Simulation summary

- Ba2CaGa2P4 [C2/m]: r2SCAN+rVV10 rms displacement at 298 K (Ga, a) 0.094 Å, rms displacement at 298 K (Ga, b) 0.091 Å, rms displacement at 298 K (Ga, c) 0.102 Å, rms displacement at 298 K (P, a) 0.095 Å, rms displacement at 298 K (P, b) 0.091 Å, rms displacement at 298 K (P, c) 0.095 Å